First-principles data

P6/mmm LaGa2(10-12) on Pm-3m NbO(100)
functional: r²SCAN+rVV10
work of interfacial separation: 2.60 J/m2
minimum atom–atom distance between film and substrate: 2.66 Å
contact potential difference: 0.815 eV

cubic CdS(110)/tetragonal InGaAs₂(100) [zincblende (110)] junction
functional: r²SCAN+rVV10
work of interfacial separation: 1.30 J/m2
minimum atom–atom distance between film and substrate: 2.54 Å
interfacial dipole: 0.312 eV

tetragonal In(001)/monoclinic Nb₂Se(100) junction, fit 3
functional: r²SCAN+rVV10
work of interfacial separation: 1.37 J/m2
minimum atom–atom distance between film and substrate: 2.87 Å
contact potential difference: 0.0350 eV

rhombohedral As(0001)/monoclinic AlNbO₄(201̄) junction
functional: r²SCAN+rVV10
remark: this method failed a lab check: work of separation
work of interfacial separation: 0.236 J/m2

cubic CoAl(110)/hexagonal CdS(112̄0) junction
functional: r²SCAN+rVV10
remark: this method failed a lab check: work of separation
work of interfacial separation: 1.42 J/m2

Pb(001) in contact with Ta-ended TaN(0001) (ε-TaN type)
functional: r²SCAN+rVV10
work of separation (WoS): 2.97 J/m2
work of adhesion W_ad (at most 2γ_metal): 0.933 J/m2
θ_c: 0 degrees
vertical distance across the interface: 2.08 Å

R-3c Zr3O(10-11) on I41/amd YSi2(001)
functional: r²SCAN+rVV10
work of interfacial separation: 3.31 J/m2
minimum atom–atom distance between film and substrate: 2.60 Å
contact potential difference: -1.35 eV

P-3m1 BaMg2Sb2(0001) on P-3m1 La2O2S(0001), fit 2
functional: r²SCAN+rVV10
work of interfacial separation: 0.867 J/m2
minimum atom–atom distance between film and substrate: 2.04 Å
interfacial dipole: 1.10 eV